{"compound": "O vacancy near the monoclinic-ZrO2(001)/amorphous-SiO2 interface", "system": "0.5 Å into monoclinic ZrO2 from interface 2, site bonded to 1 Si + 2 Zr", "method": "HSE", "remark": "one site in one model; shallow levels aren't counted; a nearby site is lower; a lower state of another sort isn't counted", "stable charge with the Fermi level at the VBM of monoclinic ZrO2 [e]": 2, "stable charge with the Fermi level at the CBM of monoclinic ZrO2 [e]": 0.00}